First-principles data

crystal & system & functional & remark & D_0 [eV] \\
\hline
gas-phase dissociation MeSH → CH3 + SH & parent molecule: methanethiol & r²SCAN-D4//ωB97X-D3(BJ) & not checked against measurements & 2.92 \\
gas-phase dissociation Mo(NtBu)2(NH2) → Mo(NtBu)2 + NH2 & - & r²SCAN-D4//ωB97X-D3(BJ) & not checked against measurements; a ground state's spin is unsure & 3.95 \\
the gas-phase dissociation Si(CH2SiMe3)(OMe)3 → Si(OMe)3 + CH2SiMe3 & - & r²SCAN-D4//ωB97X-D3(BJ) & not checked against measurements & 3.87 \\
gas-phase dissociation Ru(OMe)2 → Ru(OMe) + OCH3 & - & B2GP-PLYP-D3(BJ)//ωB97X-D3(BJ) & not checked against measurements & 3.51 \\
gas-phase dissociation iBu → Me2C=CH2 + H & parent molecule: isobutyl radical & ωB97M-V//ωB97X-D3(BJ) & not checked against measurements & 1.26 \\
the gas-phase dissociation SnMe2F → SnMe2 + F & - & PBE0-D3(BJ)//ωB97X-D3(BJ) & not checked against measurements & 4.00 \\
gas-phase dissociation Hf(NMe2)(OH) → Hf(NMe2) + OH & - & ωB97M-V//ωB97X-D3(BJ) & not checked against measurements & 5.61 \\
gas-phase dissociation SiH(OMe)3 → SiH(OMe)2 + OCH3 & - & ωB97M-V//ωB97X-D3(BJ) & not checked against measurements & 5.22 \\
the gas-phase dissociation SiF2(NEt2) → SiF(NEt2) + F & - & PBE0-D3(BJ)//ωB97X-D3(BJ) & not checked against measurements & 4.50 \\
reaction MoClI(g) → MoI(g) + Cl(g) & - & B2GP-PLYP-D3(BJ)//ωB97X-D3(BJ) & not checked against measurements & 3.86 \\
gas-phase dissociation SnHEt3 → SnEt3 + H & - & ωB97M-V//ωB97X-D3(BJ) & not checked against measurements & 3.21 \\
the gas-phase dissociation Me2CO → CH3CO + CH3 & parent molecule: acetone & ωB97M-V//ωB97X-D3(BJ) & not checked against measurements & 3.59 \\
reaction CH₂FCF₃(g) → CF₃CHF(g) + H(g) & parent molecule: 1,1,1,2-tetrafluoroethane & ωB97M-V//ωB97X-D3(BJ) & not checked against measurements & 4.30 \\
gas-phase dissociation MoO2Cl(NMe2) → MoO2Cl + NMe2 & - & B2GP-PLYP-D3(BJ)//ωB97X-D3(BJ) & not checked against measurements & 3.89 \\
the gas-phase dissociation GeMe3(Me-amd) → GeMe2(Me-amd) + CH3 & Me-amd: N,N'-dimethylacetamidinato & r²SCAN-D4//ωB97X-D3(BJ) & not checked against measurements & 3.10 \\
gas-phase dissociation GeMe3Br → GeMe2Br + CH3 & - & r²SCAN-D4//ωB97X-D3(BJ) & not checked against measurements & 3.10 \\